Calculated properties

Task: estimate the r²SCAN+rVV10 result for Ga-doped polar orthorhombic Hf0.5Zr0.5O2 (Pca2₁) with Ga on 12.5% of cation sites and charge-compensating vacancies on 3.12% of O sites ((111) thin film, 0% epitaxial strain, one Hf14Zr14Ga4O62 SQS supercell, lowest unconstrained path found for ferroelectric switching of 32 f.u.).
Answer: volume per cation site at the transition state 33.00 Å^3 and calculated band gap E_g (at the transition state) 3.96 eV

Task: estimate the DFT-HSE06 result for the oxygen-vacancy–fluorine complex near the interface of a-Al2O3-capped β-Ga2O3(-201) (1.0 angstroms inside the Al2O3 (amorphous) from interface 2) (remark: one site in one model; a lower structure may be missing; not checked against measurements).
Answer: binding energy (positive if bound) relative to a free F atom (Fermi level at the VBM of β-Ga2O3) 2.35 eV, binding energy (positive if bound) relative to a free F atom (Fermi level at mid-gap of β-Ga2O3) 4.45 eV and binding energy (positive if bound) relative to a free F atom (Fermi level at the CBM of β-Ga2O3) 6.54 eV

Q: What does DFT-PBEsol give for a 4-atom Pd cluster on Rh(111) (lowest flat-lying form)?
A: The shortest Pd-Pd internuclear distance in the cluster is 2.70 Å, the nearest-neighbor distance to a surface Rh atom is 2.60 Å, the q_B(cluster) is -0.19 e, the cluster-projected net spin moment, Hirshfeld scheme is 0.0 μB and the adhesion energy from a single-point free-cluster reference at the supported geometry (positive if bound) is 10.00 eV.

Task: estimate the HSE06-D3(BJ) on r²SCAN+rVV10 geometries result for a 180°-rotated stack of CdI2-type monolayer ZnBr2 on monolayer PtSe2 with AbC AcB registry (stacking written from the bottom layer up, anion sites capitalized, lattice mismatch fully accommodated by strain) (remark: not checked against measurements).
Answer: potential step (top vacuum minus bottom vacuum) 181.9 mV

Q: What does r²SCAN+rVV10 give for the band of the Zn-O stretch of O bonded to Mo and Zn (mixed with the Zn-O stretch of O bonded to Mo and three Zn; one mode per cell) at the reacting site after the step MoO2Cl2 → MoO2Cl* + Cl* on bare (10-10) surface of wurtzite ZnO (slab model with a cell area of 1.3 nm²) (remark: such values missed their lab check in r2SCAN+rVV10; the product may have lower forms)?
A: The harmonic wavenumber is 459 cm⁻¹.

Q: What does rev-vdW-DF2 give for the I-covered (4.9 atoms/nm²), Al/Rh-terminated RhAl(110) surface with one Cl adatom added (periodic surface cell of 1.01 square nanometres)?
A: The nearest surface Al distance from adsorbate Cl is 2.31 Å and the nearest surface Rh distance from adsorbate Cl is 2.58 Å.

Q: What does harmonic transition-state theory on r²SCAN+rVV10//rev-vdW-DF2 give for the surface reaction CH2N(a) → HCN(a) + H(a) on the Al termination of θ-CuAl2(001) in the presence of preadsorbed N (8.2 atoms per nm²) (periodic surface cell of 1.46 square nanometres) (remark: the same calculation in rev-vdW-DF2 missed its lab check on clean surfaces' barriers; the surface itself rearranges; the layer rearranges into a higher form than its reference, and a lower one may exist; the layer has a lower arrangement that the search missed; the search may have missed a lower arrangement of the layer; may include a further rebuilding of the surface)?
A: The log10 of the forward rate coefficient in s⁻¹ at 200 °C is 4.4, the log10 of the forward rate coefficient in s⁻¹ at 300 °C is 6.0 and the log10 of the forward rate coefficient in s⁻¹ at 400 °C is 7.0.

Task: estimate the harmonic transition-state theory on RPBE//rev-vdW-DF2 result for the elementary step SiH2I2* → SiH2I* + I* on the Si termination of tetragonal WSi2(112) at 8.0 nm⁻² Cl precoverage (periodic surface cell of 1.24 square nanometres) (remark: the layer has a lower arrangement that the search missed; the surface itself rearranges; counts from the reactant's rearranged layer; the top may be too high, as its layer is in a higher form than the reactant's; may include a further rebuilding of the surface; no saddle, and the path may rise further).
Answer: log10(s_r) at 300 °C, with s_r the reactive sticking coefficient without blocking by the layer -40.5